Simulation summary

- alpha-O [C2/m], started as C2/c: DD-RSH-CAM calculated VBM–CBM gap 11.25 eV
- Ir1 Li1 S2 [No. 164]: WC hole eff. mass (directional harmonic avg.) 0.753 mₑ
- BaCaAsH [P63mc], on the lattice of BaCaPH: MACE-MPA-0 (machine-learned potential) C44 27.44 GPa, ν_H 0.299, longitudinal sound velocity v_l (polycrystalline) 4.204 km/s, polycrystalline transverse sound velocity 2.250 km/s, θ_D from elastic constants 250.7 K
- S5 Se3 Ta1 W3 [No. 8], biaxially strained by +1% in the (100) plane: rev-vdW-DF2 V/N 19.6 Å3/atom
- Co4 Fe4 Ga4 Nb1 Ta3 [No. 215], (111) in-plane biaxial strain of +3%, no out-of-plane cell relaxation: DFT (r2SCAN) net spin moment 0.27 μB/atom
- Ag3 Au1 Ca1 [No. 107], with the lattice vectors of CaAuCd3: DFT (PBEsol) calculated VBM–CBM gap 0.00 eV
- C5H4N2O3Se2 [No. 2]: r2SCAN+D3(BJ) electron effective mass m* 2.54 mₑ
- Ag2 Au1 In4 [No. 12]: DFT (PBEsol) a-axis lattice constant 8.059 Å, unit cell dimension b 4.062 Å, lattice parameter c 9.918 Å, density ρ 9.214 g/cm3, mean nearest-neighbour (NN) spacing 2.786 Å, conventional unit cell angle β 104.5 deg